## VAu3 (P4/nmm), (100) surface, 4.7 Å film
r2SCAN+SOC results
remark: doubtful: it includes the strain energy of another functional's geometry
γ_surf: 1.29 J/m2

## (110) Ca3RhSn3 surface (No. 12), 8.4 Å thick layer
rVV10 results
remark: doubtful: it includes the strain energy of another functional's geometry
γ_surf: 0.93 J/m2

## V3Mo2Pd (P4/mmm), (110) surface, 8.7 Å film
DFT (r2SCAN) results
γ_surf: 2.49 J/m2

## (110) RhCu4Al5 surface (No. 83), 9.3 Å thick layer
vdW-DF results
remark: doubtful: it includes the strain energy of another functional's geometry
γ_surf: 1.35 J/m2

## (110) Au2AgZn surface (No. 123), 8.3 Å thick layer
DFT (r2SCAN) results
γ_surf: 0.98 J/m2

## (001) LaAl3O6 surface (No. 15), 10.9 Å thick layer
DFT-PBEsol results
γ_surf: 1.60 J/m2

## (010) Pb2CdSe2Te surface (No. 71), 6.1 Å thick layer
MS-B86bl results
remark: doubtful: it includes the strain energy of another functional's geometry
γ_surf: 0.05 J/m2

## (001) Y2GeSb surface (No. 63), 6.1 Å thick layer
hybrid DFT (HSE06) results
remark: doubtful: it includes the strain energy of another functional's geometry
γ_surf: 1.13 J/m2

## (101) Mn2Fe2Co3 surface (No. 139), 8.2 Å thick layer
DFT (r2SCAN) results
γ_surf: 2.06 J/m2

## V6Mo2Mn (C2/m), (001) surface, 12.6 Å film
MS1 results
remark: doubtful: it includes the strain energy of another functional's geometry
γ_surf: 3.25 J/m2

## (11-20) V2SnO6 surface (No. 162), 7.3 Å thick layer
DFT (r2SCAN) results
γ_surf: 0.93 J/m2

## (001) CrCoP surface (No. 62), 6.6 Å thick layer
DFT (r2SCAN) results
remark: doubtful
γ_surf: 2.05 J/m2